Simulation summary

r²SCAN gives Al-doped 4H-SiC (P6₃mc, 1.56% of Si sites substituted, 7.6×10²⁰ cm⁻³) (periodically repeated neutral dopants, h site coordinated by 4 C, r2SCAN lattice constants of the pristine host, site symmetry 3m, no SOC) (remark: not checked against measurements; another form is close in energy, and other methods may prefer it) a shift of the valence band maximum on doping, referenced to the host atomic cores of 0.066 eV, a valence-band-edge spectral weight after doping of 92 %, an Al-projected weight of the valence-band edge of 1.5 %, a CBM shift upon doping, with host-core alignment of 0.042 eV, a band-unfolding weight of the CBM state of 100 % and an Al contribution to the conduction band minimum of 0.5 %.